Computed values

Within LC-ωPBE-D3(BJ)/SMD//B3LYP-D4 with no outer waters and a literature proton hydration energy, the ionization of [Zr(H3SiO4)(OH)3(H2O)2] in water to its conjugate base [Zr(H3SiO4)(OH)4(H2O)]⁻ and H⁺ (ligand, in any protonation state: silicate) (remark: the same calculation in ωB97M-V/SMD missed its lab check; the method's mean absolute error on like measurements is 4.1 log units) is found to have a dissociation constant (pKa, 25 °C) of 10.5.